DFT results

When ScGaN2 (Cm) (-1.5% biaxial strain parallel to (001)) is calculated with LDA, the first-shell Sc bond distance (max.) is 2.130 Å and the strain perpendicular to the (001) plane is 1.072 %.

When YScSi2O7 (C2) (+1.5% biaxial strain in the (001) plane) is calculated with PBE, the first-shell Sc bond distance (max.) is 2.159 Å and the strain perpendicular to the (001) plane is -1.550 %.

When Sc4TiN4P (Cm) (-1.5% biaxial strain parallel to (100)) is calculated with PBEsol, the first-shell Sc bond distance (max.) is 2.500 Å and the strain perpendicular to the (100) plane is 0.676 %.

We ran PBE+D3(BJ) on ScVAs2Br2 (Pm) (uniaxial [010] strain of +1.5%) and found that its first-shell Sc bond distance (max.) is 2.704 Å.